CaLa2PtO6 (P2_1/c) was studied in DFT-r2SCAN, where its ΔE_f equals -2.8 eV atom⁻¹. Within DFT-r2SCAN, Ba3CaPt2O9 (P-3m1) is found to have a ΔE_f of -2.0 eV atom⁻¹. Within r²SCAN+rVV10, RbCrSe2 (R-3m) is found to have a ΔE_f of -1.1 eV atom⁻¹. Mg2In12Sn5 (C2/m) was studied in DFT-r2SCAN, where its ΔE_f equals 0.0 eV atom⁻¹.